At the DFT-PBE level, lead (Fm-3m) shows an a-axis length of 5.041 Å, a density ρ of 10.74 g/cm3 and a mean distance to the closest neighbouring atom of 3.565 Å. When it is measured, a = 4.95 Å (polycrystal, 298 K, X-ray powder diffraction) and the density is 11.34 g/cm³ (cast).
According to DFT-PBE, ordered ZnS0.6Se0.2Te0.2 (Imm2) has a volume of 22.6 Å³/atom.
According to DFT (LDA), NbVC2 (P-6m2) (at 5 GPa) (remark: doubtful) has a volume of 9.9 Å³/atom.
At the DFT-PBEsol level, ordered Mg0.25Zn0.75Se (R3m) shows a hole effective mass mh* harmonically averaged over directions of 0.266 m₀.